DFT results

According to DFT-LDA, gallium-I (010) (19.1 Å film) has a density of states within about 0.2 eV of the Fermi energy of 0.438 states/eV per atom.